With the Boltzmann equation for a metal (on r²SCAN's electron-phonon coupling, with PBEsol's spin-orbit correction), we obtain for Ta3Ru2 [R-3m] (spin-orbit: if heavy) a phonon-limited resistivity at 300 K in r2SCAN, with any correction for spin-orbit coupling of 128.16 μΩ cm, a phonon-limited resistivity at 300 K along the best direction in r2SCAN, with any correction for spin-orbit coupling of 110.02 μΩ cm, a ratio of the highest to the lowest resistivity by direction in r2SCAN, with any correction for spin-orbit coupling of 1.74, a mean free path of electrons at 300 K in r2SCAN, with any correction for spin-orbit coupling of 2.8 nm, a Drude lifetime of the electrons at 300 K in r2SCAN, with any correction for spin-orbit coupling of 4.8 fs and a resistivity at 300 K of a square wire 8 nm wide in r2SCAN, with any correction for spin-orbit coupling of 136.7 μΩ cm.

Calculations on InLaSb2 [P21/m] (spin-orbit: if heavy) with the Boltzmann equation for a metal (on r²SCAN's electron-phonon coupling, with PBEsol's spin-orbit correction) yield a phonon-limited resistivity at 300 K in r2SCAN, with any correction for spin-orbit coupling of 49.06 μΩ cm, a phonon-limited resistivity at 300 K along the best direction of 28.96 μΩ cm, a ratio of the highest to the lowest resistivity by direction of 11.43, a mean free path of electrons at 300 K in r2SCAN, with any correction for spin-orbit coupling of 7.0 nm, a Drude lifetime of the electrons at 300 K in r2SCAN, with any correction for spin-orbit coupling of 7.4 fs and a resistivity at 300 K of a square wire 8 nm wide in r2SCAN, with any correction for spin-orbit coupling of 50.4 μΩ cm.